Computed values

* Au, (111) film, about 12 Å thick, with Fe for the outermost Au: GGA-PBEsol nearest-neighbor distance averaged over all atoms 2.696 Å
* rhombohedral BaCaF4 [R-3m], (11-20)-oriented surface, 8.3 Å film: GGA-PBEsol nearest-neighbor distance averaged over all atoms 2.347 Å, film thickness measured between the outermost atomic centers 6.354 Å, minimum distance between any two atoms 2.249 Å
* bcc Fe, (1 1 0)-oriented surface, 5.9 Å film: GGA-PBEsol nearest-neighbor distance averaged over all atoms 2.427 Å, film thickness measured between the outermost atomic centers 3.999 Å, minimum distance between any two atoms 2.427 Å
* orthorhombic B3Sb2As [Imm2], (1 0 0)-oriented surface, 7.2 Å film: r²SCAN nearest-neighbor distance averaged over all atoms 2.107 Å, film thickness measured between the outermost atomic centers 5.889 Å, minimum distance between any two atoms 2.023 Å
* monoclinic W3Ge2Si4 [C2/m], (1 0 0)-oriented surface, 16.0 Å film: GGA-PBE nearest-neighbor distance averaged over all atoms 2.608 Å, film thickness measured between the outermost atomic centers 15.13 Å, minimum distance between any two atoms 2.520 Å
* tetragonal Fe2AsCl [P4mm], sheet, 2 layers: rev-vdW-DF2 nearest-neighbor distance averaged over all atoms 2.426 Å, height difference Δz between the highest and lowest atoms 9.517 Å, mean interlayer d-spacing 6.066 Å
* CoNiAl2 [P21], (100) surface, 4.6 Å film: GGA-PBE nearest-neighbor distance averaged over all atoms 2.372 Å, film thickness measured between the outermost atomic centers 3.007 Å, minimum distance between any two atoms 2.335 Å
* tetragonal RhPb2 [I4/mcm], (1 0 1)-oriented surface, 8.9 Å film: GGA-PBE nearest-neighbor distance averaged over all atoms 2.808 Å, film thickness measured between the outermost atomic centers 7.325 Å, minimum distance between any two atoms 2.716 Å
* CuZnO2, (110) film, about 8 Å thick ({110} on the underlying tetragonal axes), with Pb for the outermost Cu: GGA-PBEsol nearest-neighbor distance averaged over all atoms 1.903 Å, height difference Δz between the highest and lowest atoms 6.544 Å, distance from a substituent to the closest unsubstituted atom of the slab 2.192 Å
* orthorhombic HfNiGe2 [Pmn21], (1 0 0)-oriented surface, 7.8 Å film: GGA-PBEsol nearest-neighbor distance averaged over all atoms 2.467 Å, film thickness measured between the outermost atomic centers 6.170 Å, minimum distance between any two atoms 2.307 Å
* trigonal WSeTe [P-3m1], sheet, 1 layer: rev-vdW-DF2 nearest-neighbor distance averaged over all atoms 2.616 Å, height difference Δz between the highest and lowest atoms 3.512 Å, lattice parameter a 3.421 Å
* ScAsSe2Te [R3m], sheet, 2 layers: PBE+D3(BJ) nearest-neighbor distance averaged over all atoms 2.717 Å, height difference Δz between the highest and lowest atoms 15.87 Å, mean interlayer d-spacing 9.434 Å